DFT results

chlorine (space group Cmce, orthorhombic), 3 GPa by evGW0@r²SCAN => calculated minimum direct band gap 5.962 eV
Ca2PdAu3In2 (space group P3m1, trigonal), biaxially strained by +1% in the (0001) plane by TM => calculated E_gap 0.00 eV
C5H13Cl3N2Mn (space group P21, monoclinic) by SevenNet-0+D3(BJ) (machine-learned potential) => mean atomic volume 10.5 Å^3/atom
Ti4CoAu (space group P4/mmm, tetragonal) by PBEsol+DMFT => largest persistent d-electron local moment in the paramagnet 0.305 Bohr magnetons, maximum short-time (τ = 0) d-shell moment 1.667 Bohr magnetons, quasi-particle mass in units of the bare band mass 1.321